We ran r²SCAN molecular dynamics on the recoil ejection of Br from the surface of OH-bearing amorphous Al2O3 in reconstructed form, with OH exchanged for Br at 0.9 per nm² (kick along the outward normal to the Br atom, which has 1 Br-Al bond to the surface and lies 0.55 Å below the highest atom, 1.11 nm² cell at 0 K, one trajectory after a recoil of 6.992 eV) (remark: the fragment may still share charge with the slab where its flight was stopped; a learned potential made the glass) and found that its local magnetic moment in the atomic spheres of the Br at 113.8 fs is 0.00 μ_B and its local magnetic moment in the atomic spheres of the Br at 134.8 fs is 0.00 μ_B.